| formula | system | method | remark | result |
|---|---|---|---|---|
| Rh(100): C2H4* → 2 CH2* | - | rev-vdW-DF2 | this method missed its lab check | barrier height from the adsorbed reactant to the transition state 1.16 eV; TS energy vs. gas-phase reactant -0.27 eV |
| SiH2I2(ads) → SiHI2(ads) + H(ads) on TiSi2(111) (C54 phase, Si termination, Cl precoverage 10.3 nm⁻²) | surface cell area 1.36 nm² | r2SCAN+rVV10//rev-vdW-DF2 | the same calculation in rev-vdW-DF2 missed its lab check on clean surfaces' barriers; the surface itself rearranges; the layer rearranges into a lower form than its reference; the layer has a lower arrangement that the search missed; counts from the reactant's rearranged layer; may include a further rebuilding of the surface; the barrier may be too low, as DFT didn't follow the whole path | barrier height from the adsorbed reactant to the transition state 1.64 eV |
| reaction Ir(cod)(Cp)* → Ir(Cp)* + cod* on Ir(211) precovered with 7.7 O per nm² | 1.82 nm² cell, cod: 1,5-cyclooctadiene | optB88-vdW//rev-vdW-DF2 | the same calculation in rev-vdW-DF2 missed its lab check on clean surfaces' barriers | barrier height from the adsorbed reactant to the transition state 1.55 eV |
| the reaction Mo(PF3)3* → Mo(PF3)2* + PF3* on Si-terminated hexagonal MoSi2(10-11) | - | optB88-vdW//rev-vdW-DF2 | the same calculation in rev-vdW-DF2 missed its lab check | barrier height from the adsorbed reactant to the transition state 1.56 eV |
| reaction (Cp)* → CHCHCHCHCH* on Al/Ru-terminated RuAl(110) | - | optB88-vdW//rev-vdW-DF2 | the same calculation in rev-vdW-DF2 missed its lab check | barrier height from the adsorbed reactant to the transition state 0.93 eV |
| SiCl2CH3(a) → SiClCH3(a) + Cl(a) on the Si-terminated (110) face of Mo5Si3 | - | RPBE//rev-vdW-DF2 | - | barrier height from the adsorbed reactant to the transition state 0.16 eV |
| the reaction Si3H8* → SiH3SiHSiH3* + H* on Si-terminated HfSi(210) (axes b < c < a) | - | RPBE//rev-vdW-DF2 | an adsorbate has partly split; the barrier may be too low, as DFT didn't follow the whole path | barrier height from the adsorbed reactant to the transition state 0.58 eV |
| the reaction (Cp)* → cyclo[CCHCHCHCH]* + H* on Al/Cu-terminated θ-CuAl2(101) | - | r2SCAN+rVV10//rev-vdW-DF2 | the same calculation in rev-vdW-DF2 missed its lab check | barrier height from the adsorbed reactant to the transition state 1.49 eV |
| reaction TaCp2* → Ta(Cp)* + (Cp)* on N-terminated ε-TaN(10-11) | - | RPBE//rev-vdW-DF2 | only an estimate, as no saddle converged | barrier height from the adsorbed reactant to the transition state 1.12 eV |
| the reaction SiH3N(CH3)2* → N(CH3)2* + SiH3* on Si-terminated TaSi2(10-12) precovered with 7.9 CH3 per nm² | 1.53 nm² cell | r2SCAN+rVV10//rev-vdW-DF2 | the same calculation in rev-vdW-DF2 missed its lab check on clean surfaces' barriers; the surface itself rearranges; an adsorbed state may be short-lived; it may split as it lands; the layer has a lower arrangement that the search missed; the saddle has no imaginary mode on a rigid slab; the layer rearranges into a higher form than its reference, and a lower one may exist | barrier height from the adsorbed reactant to the transition state 1.48 eV |
| reaction Zr(C2H5)CpCl2* → Zr(C2H4)CpCl2* + H* on Al-terminated D023-ZrAl3(110) | - | rev-vdW-DF2 | this method missed its lab check; a bond is so stretched that an adsorbate may be little more than its pieces; the barrier may be too low, as DFT didn't follow the whole path; the barrier may be far too high, as the path may not begin at the reactant's lowest pose | barrier height from the adsorbed reactant to the transition state 0.96 eV |
| elementary step cyclo[C(CH2CH3)(SiI3)CHCHCHCH]* → (EtCp)* + SiI3* on Ni/Si-terminated (010) NiSi in the b < a < c axis convention | - | RPBE//rev-vdW-DF2 | the surface itself rearranges; may include a sideways shift of the top layer, which this method favours | barrier height from the adsorbed reactant to the transition state 0.29 eV |
| the reaction CoCp(CO)2* → CoCp(CO)* + CO* on Co/Si-terminated CoSi(100) precovered with 5.1 I per nm² | 1.56 nm² cell | RPBE//rev-vdW-DF2 | the reactant is unbound in this method, so this means little | barrier height from the adsorbed reactant to the transition state 0.57 eV |
| the reaction CHC* → C2* + H* on Si-terminated NbSi2(10-12) precovered with 11.7 Si per nm² | 1.53 nm² cell | r2SCAN+rVV10//rev-vdW-DF2 | the same calculation in rev-vdW-DF2 missed its lab check on clean surfaces' barriers; the surface itself rearranges; the layer has a lower arrangement that the search missed; the barrier may be too high, as the path starts above the reactants' lowest state; a lower path, on which other bonds change too, may exist | barrier height from the adsorbed reactant to the transition state 2.02 eV |
| elementary step RhCl(CO)2* → Rh(CO)2* + Cl* on RhAl(110) (Al/Rh termination, CH3CH(CH2)CH3 precoverage 3.0 nm⁻²) | surface cell area 1.01 nm² | rev-vdW-DF2 | this method missed its lab check on clean surfaces' barriers | barrier height from the adsorbed reactant to the transition state 0.11 eV; TS energy vs. gas-phase reactant -3.06 eV |
| CH2CHCH* dissociation into CH2CH* and CH* on the N/Ti-terminated TiN(100) surface | - | rev-vdW-DF2 | this method missed its lab check | barrier height from the adsorbed reactant to the transition state 1.62 eV |
| SiICH3* → CH3* + SiI* on the Si-terminated ZrSi2(021) surface (c < a < b) | - | RPBE//rev-vdW-DF2 | - | barrier height from the adsorbed reactant to the transition state 1.38 eV |
| reaction HCOOH* → COOH* + H* on Ru(10-15) precovered with 0.6 p-cymene per nm² | 1.69 nm² cell, cymene: p-cymene | rev-vdW-DF2 | this method missed its lab check on clean surfaces' barriers; an adsorbed state may be short-lived; the search may have missed a lower arrangement of the layer | barrier height from the adsorbed reactant to the transition state 0.39 eV |
| Si2H6(a) → SiH3SiH2(a) + H(a) on Si-terminated t-WSi2(112) predosed to a coverage of 16.9 F atoms/nm² | surface cell area 1.24 nm² | optB88-vdW//rev-vdW-DF2 | the same calculation in rev-vdW-DF2 missed its lab check on clean surfaces' barriers; the surface itself rearranges; the layer rearranges into a lower form than its reference; the layer has a lower arrangement that the search missed; counts from the reactant's rearranged layer; the top may be too high, as its layer is in a higher form than the reactant's; may include a further rebuilding of the surface | barrier height from the adsorbed reactant to the transition state 1.61 eV; ETS − E(separately adsorbed products) 1.14 eV |
| cyclo[CH2CH2CH2CH2CH]* ⟶ cyclo[CH2CH2CH2CHCH]* + H* on NiAl(100) with Al termination | - | RPBE//rev-vdW-DF2 | - | barrier height from the adsorbed reactant to the transition state 0.99 eV |
| reaction Ni(CH3CH(CH2)CH3)(tmeda)Cl* → Ni(CH3C(CH2)CH3)(tmeda)Cl* + H* on Al-terminated Ni2Al3(10-11) | tmeda: tetramethylethylenediamine | rev-vdW-DF2 | this method missed its lab check; further bonds break past the saddle | barrier height from the adsorbed reactant to the transition state 0.82 eV |
| the reaction Mo(C6H6)(CO)3* → Mo(cyclo[CCHCHCHCHCH])(CO)3* + H* on Mo(110) precovered with 9.1 CO per nm² | 1.75 nm² cell | rev-vdW-DF2 | this method missed its lab check on clean surfaces' barriers; the barrier may be too high, as the path starts above the reactants' lowest state | barrier height from the adsorbed reactant to the transition state 2.85 eV |
| SiH2I2* → SiH2I* + I* over Si-terminated CoSi2(111) in the presence of 3.4 acetylacetonate (acac) per nm² | 1.49 nm² cell, acac: acetylacetonate | RPBE//rev-vdW-DF2 | the surface itself rearranges; the layer rearranges into a lower form than its reference; the layer has a lower arrangement that the search missed; counts from the reactant's rearranged layer; the top may be too high, as its layer is in a higher form than the reactant's; the barrier may be too low, as DFT didn't follow the whole path; a lower path may have been missed; the reactant is unbound in this method, so this means little | barrier height from the adsorbed reactant to the transition state 2.70 eV |
| elementary step SiH2I2* → SiH2I* + I* on the F-precovered (5.1 per nm²) Si-terminated PtSi(011) surface, axes b < a < c | surface cell area 1.58 nm² | RPBE//rev-vdW-DF2 | it may split as it lands; the barrier may be too high, as the path starts above the reactants' lowest state; the surface itself rearranges; the layer rearranges into a higher form than its reference, and a lower one may exist; the reactant is unbound in this method, so this means little | barrier height from the adsorbed reactant to the transition state 1.33 eV |
| reaction Ni(CO)* → Ni* + CO* on Ni-terminated δ-Ni2Si(100) (axes b < a < c) precovered with 15.3 Si per nm² | surface cell area 1.05 nm² | rev-vdW-DF2 | this method missed its lab check on clean surfaces' barriers; the barrier may be far too high, as the path may not begin at the reactant's lowest pose | barrier height from the adsorbed reactant to the transition state 0.88 eV; transition-state destabilization relative to the clean surface, both energies referenced to the gas (positive = less stable) 0.43 eV |
| the reaction Hf(NH)F* → Hf(NH)* + F* on Hf/N-terminated HfN(100) | - | rev-vdW-DF2 | this method missed its lab check | barrier height from the adsorbed reactant to the transition state 1.44 eV |
| SiH2Cl2(ads) → SiH2Cl(ads) + Cl(ads) on Si-terminated Mo3Si(110), CO-precovered at 3.0 nm⁻² | surface cell area 1.35 nm² | r2SCAN+rVV10//rev-vdW-DF2 | the same calculation in rev-vdW-DF2 missed its lab check on clean surfaces' barriers; an adsorbed state may be short-lived; it may split as it lands | barrier height from the adsorbed reactant to the transition state 0.31 eV |
| dissociation of Ni(CH2CHCH2)2* into Ni(CH2CHCH2)(CH2CCH2)* and H* on the Si-terminated NiSi2(111) surface precovered with 15.6 Si atoms/nm² | surface cell area 1.15 nm² | rev-vdW-DF2 | this method missed its lab check on clean surfaces' barriers; the barrier may be too low, as DFT didn't follow the whole path | barrier height from the adsorbed reactant to the transition state 1.87 eV; TS energy vs. gas-phase reactant -0.10 eV; transition-state destabilization relative to the clean surface, both energies referenced to the gas (positive = less stable) 1.37 eV |
| reaction SiH3N(CH3)2* → N(CH3)2* + SiH3* on Si-terminated IrSi(011) (axes b < a < c) precovered with 7.6 Cl per nm² | surface cell area 1.57 nm² | optB88-vdW//rev-vdW-DF2 | the same calculation in rev-vdW-DF2 missed its lab check on clean surfaces' barriers; it may split as it lands; the layer rearranges into a higher form than its reference, and a lower one may exist | barrier height from the adsorbed reactant to the transition state 2.13 eV |
| reaction Ti(CH3)Cl3* → TiCl3* + CH3* on Al-terminated γ-TiAl(110) precovered with 17.5 Al per nm² | surface cell area 1.37 nm² | RPBE//rev-vdW-DF2 | the path may rise further; only an estimate, as no saddle converged; the reactant is unbound in this method, so this means little | barrier height from the adsorbed reactant to the transition state 0.15 eV |